{"formula": "gaseous La(NCO)3⁻", "case": "doublet, anion of: tris(isocyanato)lanthanum", "xc": "ωB97X-D3(BJ)", "Hirshfeld charge of the lanthanum atom [e]": 0.61, "Hirshfeld charge on each isocyanato ligand [e]": -0.54, "Hirshfeld N_α − N_β for the La atom": 0.93, "Hirshfeld spin population on each isocyanato ligand": 0.02}